DFT results

the Σ17 (334)[1-10] symmetric tilt grain boundary in fcc Ir by DFT-r2SCAN → nearest-neighbor Ir-Ir distance (shortest) 2.55 Å